Calculated properties

## VMnCoGe (space group F-43m, no. 216)
r2SCAN results
max. atomic-sphere spin moment m_s: 1.63 μ_B

## La3RuRh (space group P21/c, no. 14), Mössbauer hyperfine parameters of 99Ru
r2SCAN results
Ru Mössbauer isomer shift with respect to ruthenium metal: 0.07 mm/s
ruthenium nuclear quadrupole coupling e²Qq: -0.76 mm/s
main component V_zz of the EFG tensor at Ru: -9.83 ×10²¹ V/m²
electric field gradient asymmetry η at the ruthenium nucleus: 0.54

## KLi2SbS4 (space group I-42m)
r²SCAN shifted to the HSE06 gap results
refractive index at 589 nm (E ⊥ c): 2.20
RI at 589 nm (along c): 2.15

## Sc6MgSn (space group P4/mmm, no. 123)
r2SCAN results
net magnetic moment μ: 0.54 μB/atom

## YRh3 (space group R-3m)
r2SCAN results
Fermi-level density of states: 0.91 per eV per atom

## SrGaNpO6 (space group P-31c)
r2SCAN results
m*_DOS (electrons): 21 mₑ
effective DOS N_c (T = 300 K): 2.4e+21 cm⁻³
gap to the next-higher conduction band: 0.00 eV
valence-band hole effective mass: 6.9 mₑ
m*_DOS,h: 6.8 mₑ
valence-band effective DOS at room temperature: 4.4e+20 cm⁻³

## La2Zn3Ga5 (space group P-4m2, no. 115)
r2SCAN results
cell volume per atom: 19.7 Å³/atom

## Sr2PdSnO6 (space group P21/c)
r2SCAN results
valence-band hole effective mass at an angle of 10° to a: 2.3 mₑ
hole effective mass along the b axis: 2.4 mₑ
effective hole mass along a direction tilted 10° from the normal to the a–b plane: 3.0 mₑ

## Ce3PdPt2Sn3 (space group P-62m, no. 189)
r2SCAN results
nearest-neighbour bond length d(Pd–Sn): 2.82 angstrom
nearest-neighbour bond length d(Pt–Sn): 2.91 angstrom
nearest-neighbour bond length d(Ce–Pt): 3.10 angstrom

## Y2Nb2GeSi (space group P4mm, no. 99)
r2SCAN results
cell volume per atom: 21.0 Å³/atom

## K2Cu2Te5 (space group Cmcm, no. 63)
r²SCAN+rVV10 results
N_3d(E_F) of Cu in states/(eV·Cu atom): 0.069
N_5s(E_F) of Te in states/(eV·Te atom): 0.003
N_5p(E_F) of Te in states/(eV·Te atom): 0.095

## TaWNi14 (space group P4/mmm)
r2SCAN results
nearest-neighbour Ni–Ni distance: 2.46 angstrom
nearest-neighbour bond length d(W–Ni): 2.52 angstrom
nearest-neighbour bond length d(Ta–Ni): 2.53 angstrom